a 3-atom Co cluster on bare hexagonal La2O3(0001), lowest form found, unreacted with the surface / r2SCAN+rVV10 (remark: this method missed its lab check) / Eb = [n E_adatom/slab − E_cluster/slab − (n − 1) E_slab]/n: 1.11 eV / detachment energy of one atom to an isolated adatom: 1.98 eV / average binding energy per atom of the supported cluster, free-atom reference (positive = bound): 2.88 eV